compound, symmetry, case, theory, remark, result
bare Ta(110) substrate, -, "ordered monolayer of the sulfonic acid C4H10O3S (R-SO3H → RSO3* + ½ H2, R = butyl), grafting density 4.35 molecules/nm², 1 per simulation cell", optB88-vdW on rev-vdW-DF2 geometries, not checked against measurements; noisy by about 0.05 eV, work function of the uncoated surface 4.99 eV
bare α-Al2O3(0001), -, "C atom (bonded to 3 H and N; C-N 1.45 Å; one of 8 alike) of intact adsorbed Ta(NMe2)5, coverage 0.73 per nm²", r2SCAN ΔSCF on r2SCAN+rVV10 geometries, "its lab check passed, but had no case like this; partly dissociated, with a bond stretched by over 18%; at best metastable, as a reacted form is lower", "core-level C 1s binding energy (from the vacuum level of the adsorbate-free surface, calibrated to one measured line) 290.63 eV"
the aqueous equilibrium [Ce(H2O)8]³⁺ + C2H3O3⁻ ⇌ [Ce(C2H3O3)(H2O)7]²⁺ + H2O, -, "ligand, in any protonation state: glycolate", r2SCAN-D4/SMD//B3LYP-D4 with no outer waters, "the same calculation in ωB97M-V/SMD missed its lab check; the method's mean absolute error on like measurements is 10.1 log units; Ce's f orbital was held fixed, which can move it by several kJ/mol", log10 of the binding constant at 25 °C 6.0
zinc-blende ZnSe, F-43m, Re on Zn's site, DD-RSH-CAM, -, emission width at 300 K (electron capture at charge +2) 0.27 eV
HfZrO4, "Pc, No. 7", "Zn_Hf, polar orthorhombic phase, Hf and Zr in alternate (001) planes, charge -1, spin 1/2, about C1 symmetry, nucleus: Hf with 7 O at 2.02 to 2.26 Å, 2.26 Å from the atom with the most spin", PBEsol on HSE06 geometries, this charge is never the stable one, net spin on the atom (in its Voronoi cell) -0.008 electrons
"amorphous multicomponent oxide with In, Ga and Zn cations in a mole ratio of 4:1:1", -, "Zn atom (neighbours O at 1.91, 1.94, 1.96 and 2.08 Å; nearest metal In at 3.00 Å), quenched structure 5, no defects", HSE06 ΔSCF on r2SCAN geometries, not checked against measurements; a learned potential made the glass, core-level Zn 2p binding-energy shift (relative to its element's mean in the defect-free film) 0.09 eV
zincblende CdTe, -, "nearest-neighbor Vac_Cd–H_i pair, charge +1, Cs symmetry, local vibrational mode: the highest of 3 found about its light atoms, mainly a stretch of Te-H", r2SCAN, -, share of the mode's kinetic energy (on the defect's H) 0.99; angle of the motion from a ⟨111⟩ direction (for the defect's H) 3 degrees
α-quartz SiO2(0001) at a coverage of 9.7 F nm⁻², -, "etch step (*O)2SiF2 + H(g) → (*O)SiHF2 + *O• (H• breaking the Si-O back bond, from the Si side), 1.44 nm² slab model", transition-state theory on HSE06-D3(BJ)//r2SCAN+rVV10, this method missed its lab check on barriers; a lower path may exist; semilocal DFT tends to lower or remove radicals' barriers, "log10 of the rate of crossing the barrier in s⁻¹ (from the gas at 1 Torr, per free site, 25 °C) -38.0; log10 of the rate of crossing the barrier in s⁻¹ (from the gas at 1 Torr, per free site, 250 °C) -19.3; log10 of the rate of crossing the barrier in s⁻¹ (from the gas at 1 Torr, per free site, 600 °C) -9.4"
all-amorphous SiO2-on-InGaZnO4 stack, -, "O vacancy with added 2 H (charge +4; 6.0 Å into the amorphous InGaZnO4 from the interface; nearest its centre are O at 2.0 Å, O at 2.2 Å and H at 2.3 Å) in a stack", PBEsol on HSE06 geometries, atoms' shifts narrowly missed their lab check; one small model of the interface; includes a wider rearrangement of the stack; an unsure alignment; the passivant doesn't stay bonded at the defect, "initial-state O 1s binding-energy shift caused by the defect (one atom 2.0 Å from the defect's centre) 0.09 eV; initial-state O 1s binding-energy shift caused by the defect (one atom 2.2 Å from the defect's centre) 1.20 eV; initial-state Ga 2p binding-energy shift caused by the defect (one atom 2.6 Å from the defect's centre) 0.60 eV; initial-state O 1s binding-energy shift caused by the defect (one atom 2.8 Å from the defect's centre) 1.02 eV; initial-state In 3d binding-energy shift caused by the defect (one atom 2.9 Å from the defect's centre) 0.53 eV; initial-state O 1s binding-energy shift caused by the defect (one atom 3.0 Å from the defect's centre, the lower in value of 2 sorts there) 0.33 eV"
the reaction H2O* → OH* + H* on Mo(110) precovered with 2.3 acac per nm², -, "1.75 nm² cell, acac: acetylacetonate", optB88-vdW//rev-vdW-DF2, "the same calculation in rev-vdW-DF2 missed its lab check on clean surfaces' barriers; the layer rearranges into a lower form than its reference; the layer has a lower arrangement that the search missed; the barrier may be too high, as the path starts above the reactants' lowest state", reverse activation barrier from the separately adsorbed products 1.81 eV
bare (100)-oriented TiN surface, -, "ordered monolayer of the alkyne C12H5F17 (R-C≡CH → RCC* + ½ H2, R = 1H,1H,2H,2H-perfluorodecyl)", BEEF-vdW on rev-vdW-DF2 geometries, this kind of calculation missed its lab check, "packing density with the lowest energy per molecule (out of 2.8, 3.2 and 3.74) 3.20 molecules/nm²"
dissociation of adsorbed PH3 into adsorbed PH2 and H on Rh(100), -, -, harmonic transition-state theory on RPBE//rev-vdW-DF2, the saddle is mainly another motion than the bond's breaking, "log10 of the forward rate constant in s⁻¹ (200 °C) 11.6; log10 of the forward rate constant in s⁻¹ (300 °C) 11.7; log10 of the forward rate constant in s⁻¹ (400 °C) 11.8; log10 of the backward rate constant in s⁻¹ (300 °C, per site at unit coverages) 5.4; log10 of the reaction probability per collision from the gas (300 °C) 0.0"
amorphous SiBCN with 8% H and one added Sb atom, -, "defect charge +4, E_F at mid-gap, mean over cells (lowest-energy site in each)", HSE06 on r2SCAN geometries, not checked against measurements; the glass is a bond-switching model; the guest binds to a flaw of the glass in some cells; the glass settled further in some cells, solution energy (against a free Sb atom) 2.84 eV
In3AlAs4, "P-43m, No. 215", "Mn_Al, ordered compound, μ_i set to the pure elements", rev-vdW-DF2 with HSE06 band edges, not checked against measurements, formation energy with Fermi level in mid gap 1.66 eV; most stable charge with Fermi level in mid gap -1 e
amorphous InGaZnO4 of low density (4.75 g/cm³), -, "O atom (bonded to 1 In, 1 Ga and 1 Zn; 3.29 Å from the defect) at an O vacancy (charge 0; the missing O was bonded to 2 In and 1 Ga; nearest metals In at 1.5 Å, Ga at 1.7 Å, Zn at 2.5 Å, In at 2.7 Å and Ga at 3.0 Å)", r2SCAN, such values missed their lab check; a learned potential made the glass; includes a lasting rearrangement of the glass, quadrupole coupling C_Q of ¹⁷O 4.98 MHz; field-gradient asymmetry η 0.40
"α-AlF3(01-12), five-coordinated site", -, "reaction Al(NMe3)* + 3 F* → Al vacancy + AlF3(NMe3)(g) at a top Al atom (originally bonded to 5 F), A = 1.92 nm² per surface cell", rev-vdW-DF2//r2SCAN+rVV10, not checked against measurements, desorption energy of the etch product 4.46 eV
short-circuited Pt(111)/Hf0.5Zr0.5O2(111)/Pt(111) capacitor with the film in the ferroelectric Pca2_1 phase, -, "6 cation planes thick, ordered alloy, fcc Pt strained to fit the film, abrupt single-domain model, polarization counted from cubic fluorite, with Nb in place of all the outermost cations and 1/2 O added for each outermost cation at its top interface, polarized away from the top interface, at the interface that the polarization points away from", r2SCAN+rVV10, not checked against measurements; an electrode reconstructed; the film reconstructed here, areal density of contacts from the film's O to the electrode's Pt 6.6 per nm²; shortest length of contacts from the film's O to the electrode's Pt 2.02 Å; mean length of contacts from the film's O to the electrode's Pt 2.08 Å; areal density of contacts from the film's Nb to the electrode's Pt 2.2 per nm²; shortest length of contacts from the film's Nb to the electrode's Pt 3.54 Å; mean length of contacts from the film's Nb to the electrode's Pt 3.54 Å
polar Pca2₁ ZrO2 containing In on 6.25% of cation sites together with compensating O-site vacancies on 1.56% of O sites, -, "uniform cation-plane-crossing switching path through Pbcm (oxygen crosses), (001) film, ε_biax = +2%, one quasirandom Zr30In2O63 cell", PBEsol, the same calculation in r2SCAN+rVV10 missed its lab check; real films switch at far lower fields, intrinsic coercive field from the path's steepest slope (forward) 16.2 MV/cm; intrinsic coercive field from the path's steepest slope (backward) 14.1 MV/cm
polar orthorhombic (Pca21) Hf0.5Zr0.5O2 with Er on 6.25% of the cation sites and compensating vacancies on 1.56% of the O sites, -, "(111) film at 0% biaxial strain, one quasi-random Hf15Zr15Er2O63 cell, uniform polarization reversal with the polar and spacer layers swapping roles", r2SCAN, the same calculation in r2SCAN+rVV10 missed its lab check; real films switch at far lower fields, intrinsic coercive field from the path's steepest slope (forward) 10.6 MV/cm; intrinsic coercive field from the path's steepest slope (backward) 8.7 MV/cm
"Mo(CO)6 on H-terminated 4H-SiC(0001), all top-layer Si dangling bonds capped by H", -, "intact molecule, surface coverage 1.02 nm^-2", HSE06-D3//r2SCAN+rVV10, not checked against measurements, adsorption energy (negative if bound) -0.43 eV
the reaction Ni(iPr-amd)2* → Ni(iPr-amd)* + iPr-amd* on Al/Ni-terminated NiAl(110) precovered with 3.0 C2H5 per nm², -, "1.64 nm² cell, iPr-amd: N,N'-diisopropylacetamidinate", harmonic transition-state theory on optB88-vdW//rev-vdW-DF2, "the same calculation in rev-vdW-DF2 missed its lab check on clean surfaces' barriers; the surface itself rearranges; DFT didn't follow the whole path; may be too fast, as any rise to the separated fragments isn't counted", log10 of the forward rate constant in s⁻¹ (200 °C) 9.9; log10 of the forward rate constant in s⁻¹ (300 °C) 10.4; log10 of the forward rate constant in s⁻¹ (400 °C) 10.8
diffusion of the pair of substitutional As and a vacancy on Si sites along the Σ9 (221)[1-10] symmetric tilt grain boundary in diamond-cubic Si, -, Q = 0, r2SCAN, not checked against measurements, segregation energy from the same defect in bulk Si (negative if bound) -0.52 eV
initially bare Si0.5Ge0.5(100)-p(2×2) with buckled dimers after adsorption of 13.1 O per nm², -, "reaction O(g) → O(surface), A = 1.23 nm² per surface cell", RPBE//r2SCAN+rVV10, "r2SCAN+rVV10 missed its lab check on metals; a rebuilt layer, which a real surface needn't reach; one random arrangement of the alloy", mean reaction energy (from zero up to this coverage) -6.47 eV
the reaction AlH2(Me-amd)* → AlH(Me-amd)* + H* on Co(0001), -, "Me-amd: N,N'-dimethylacetamidinate", r2SCAN+rVV10//rev-vdW-DF2, "the same calculation in rev-vdW-DF2 missed its lab check; the barrier may be too low, as DFT didn't follow the whole path; the top lies below the separated reactants or products", activation barrier from the adsorbed reactant -0.02 eV; energy of the transition state relative to the gas-phase reactant -2.49 eV